Calculated properties

Ag diffusion along the coincidence interface of Cu(111) with N-terminated wurtzite AlN(000-1) (13:9 lattice match, 13.9° rotation, strains of -2.2% and -2.2% in AlN) was studied in RPBE (remark: the same calculation in r2SCAN missed its lab check; an idealized interface; the cell's two interfaces act on each other across the thin layer), where its energy of substitutional Ag relative to the lowest-energy Ag configuration there equals 0.00 eV, its excess energy of the Ag_Cu–V_Cu defect complex over the most favorable Ag state there equals 0.13 eV and its E(Ag interstitial or interstitialcy) − E(most stable Ag state there) equals 0.14 eV.